Computed values

Within B3LYP-D4/C-PCM, the sixth transition state in the aqueous cleavage of the Si-N bond of Si(NH2)2F-NH2 (a cluster model of silicon nitride) by H3PO4 (3 further explicit waters, etchant at 1 mol/L, associative path; at this point: Si-N breaks) is found to have a Si–N distance to the leaving group of 3.047 Å and an imaginary frequency magnitude of 106 1/cm.